First-principles data

crystal, space group, system, method, remark, substitution energy [eV]
hexagonal Hf₂Zr₃Sb₃, P6₃/mcm, "point defect Nb_Hf, 1 in 8", PET-OMAD-S (machine-learned potential), -, 0.39
orthorhombic SrCaGaSi, Amm2, "point defect Ta_Ca, 1 in 7", r²SCAN, -, 2.90
chalcopyrite AgInS₂, I-42d, "point defect Cd_Ag, 1 in 8", r2SCAN+D3(BJ), -, 0.00
orthorhombic Nb₅Ge₃, Fmmm, "point defect Ir_Ge (10-fold site), 1 in 12", HSE06, doubtful: it includes the strain energy of another functional's geometry, 0.78
cubic ZrC, -, "point defect Br_C, 1 in 16", HSE06, -, 1.62
Ti3C2O, C2/m, "Mo substituting for Ti (site 1 of 2), 1 in 18", PET-MAD-S 1.6 (machine-learned potential), -, 2.34
cubic Cr₆AlP, Pm-3, "point defect Bi_P, 1 in 4", MACE-MPA-0 (machine-learned potential), -, 3.78
c-Zr3N4, I-43d, "K substituting for Zr, 1 in 12", MACE-MPA-0+D3(BJ) (machine-learned potential), -, 7.44
tetragonal Zr₃NbCu₂, P4/mmm, "point defect W_Nb, 1 in 4", SG4, -, 0.02
In6GaAs6Sb, Cm, "Te substituting for As (site 2 of 6), 1 in 18", PBEsol, doubtful: it includes the strain energy of another functional's geometry, 0.12
trigonal RbMgCrF₆, P312, "point defect Ni_Cr, 1 in 6", r2SCAN+rVV10, "doubtful: the run may have ended in a false, metastable or unconverged electronic or spin state", 4.71
cubic Ti₃Sn, Pm-3m, "point defect Lu_Ti, 1 in 24", HSE06, -, 0.55
monoclinic Mo₃Al₈, C2/m, "point defect Pb_Al (site 4 of 4), 1 in 24", r2SCAN+SOC, doubtful: it includes the strain energy of another functional's geometry, 3.26
tetragonal FeGe₂, I4/mcm, "point defect Mn_Fe, 1 in 8", HSE06, doubtful, 0.19
monoclinic Ag₃Zn₄Al₂, C2/m, "point defect Pt_Ag (next to 2 Ag, 4 Al and 6 Zn), 1 in 12", HSE06, doubtful, -2.05
orthorhombic PdCuSn₄, Fmmm, "point defect Ag_Cu, 1 in 4", r²SCAN, doubtful: it includes the strain energy of another functional's geometry, -0.14
Bi3InS6, Cm, "I substituting for S (site 3 of 6), 1 in 18", PET-MAD-S 1.6+D3(BJ) (machine-learned potential), -, 0.08
L12 CoPt₃, -, "point defect Au_Pt, 1 in 24", rVV10, doubtful: it includes the strain energy of another functional's geometry, 0.56
hexagonal Mg₉Si₅, P6₃/m, "point defect Ir_Si (site 1 of 3), 1 in 10", TM, -, 0.68
filled β-Mn-type Mo₃Ni₂N, -, "point defect S_N, 1 in 4", LDA, doubtful: it includes the strain energy of another functional's geometry, 3.28
rhombohedral Pb₄SnSSe₄, R3m, "point defect As_S, 1 in 4", HSE06, doubtful, 1.43
monoclinic ordered In₀.₃₇₅Ga₀.₆₂₅Se₀.₇₅S₀.₂₅, Pm, "point defect Zn_Ga (site 4 of 5), 1 in 10", PET-OMat-S+D3(BJ) (machine-learned potential), -, 0.39
triclinic MgCd₂Sn₃O₆, P1, "point defect Ga_Cd (site 1 of 2), 1 in 4", PET-OMat-S+D3(BJ) (machine-learned potential), -, -0.56
monoclinic ordered Ga₀.₂Al₀.₈P₀.₄As₀.₆, Cm, "point defect Zn_Al (site 3 of 4), 1 in 12", r²SCAN, -, 1.52
monoclinic CaCrF₅, C2/m, "point defect Fe_Cr (site 1 of 2), 1 in 4", PBEsol, -, 1.95
Ba3Zn4Ga2, C2/m, "Cd substituting for Zn (next to 2 Ga and 1 Zn), 1 in 12", HSE06, -, -0.15
La3LuO6, Pm, "S substituting for O (site 1 of 6), 1 in 18", TM, doubtful: it includes the strain energy of another functional's geometry, 2.76
cubic RuPdAs, F-43m, "point defect Ge_As, 1 in 16", OFR2, doubtful: it includes the strain energy of another functional's geometry, 0.05
low-pressure Mg₃BN₃, -, "point defect W_Mg (3-fold site), 1 in 24", HSE06, doubtful: it includes the strain energy of another functional's geometry, 4.92
tetragonal SrLu₂O₄, I4₁/amd, "point defect N_O, 1 in 16", MACE-MPA-0 (machine-learned potential), -, 5.02
triclinic ordered Ge₁.₇₅Si₁.₂₅C, P1, "point defect P_C (site 1 of 4), 1 in 8", r2SCAN+SOC, doubtful: it includes the strain energy of another functional's geometry, -1.21
tetragonal La₄Ni₃O₈, I4/mmm, "point defect Te_Ni (site 2 of 2), 1 in 6", PBEsol, doubtful, 1.51